Calculated properties

crystal  space group  theory  net magnetization [μB per atom]
CoNa5SO2  No. 123  DFT-PBEsol  0.22